At the PET-OMat-S (machine-learned potential) level, YTa4Mn5 (space group P4/mmm) (remark: without LO-TO splitting) shows a top optical phonon of 286 cm⁻¹.